Simulation summary

r2SCAN+rVV10 gives a surface Ti atom (bonded to 5 N, and to N of the adsorbate; 0.1 Å below the adsorbate-free surface's top heavy atom) beside reacted N2O (split into N2 (on Ti) and O (on Ti)) on bare TiN (100) substrate (adsorption density 0.86 nm⁻²) (remark: other products may be lower) a length of the shortest titanium–nitrogen bond of 2.08 angstrom, a Ti-N bond length (max) of 2.13 angstrom and a Ti–N bond length to the adsorbate of 2.21 angstrom.